Within DFT-r2SCAN, Nb5Ga2Al [I4/mcm] is found to have a CIELAB lightness L* of 77, a CIELAB a* of 0.00, a b* coordinate in CIELAB colour space of 2 and a C* of 2.
Y3Mg4Cu4 [Immm] was studied in DFT-r2SCAN, where its CIELAB lightness L* equals 85, its CIELAB a* equals -3, its b* coordinate in CIELAB colour space equals 6 and its C* equals 7.
Within DFT-r2SCAN, Ag6S2F [C2/m] is found to have a CIELAB lightness L* of 64, a CIELAB a* of -1, a b* coordinate in CIELAB colour space of -3 and a C* of 3.
Within DFT-r2SCAN, Zr2ZnGa3 [R-3m] is found to have a CIELAB lightness L* of 78, a CIELAB a* of 0.00, a b* coordinate in CIELAB colour space of 2 and a C* of 2.